Calculated properties

Zr$_{2}$NbN$_{3}$ (#164), (10-10) face, 5.6 Å film by GGA-PBEsol -> work function 3.2 eV
Pb, (0001)-oriented slab, about 12 Å thick, with Cd for the outermost Pb by GGA-PBEsol -> work function 3.8 eV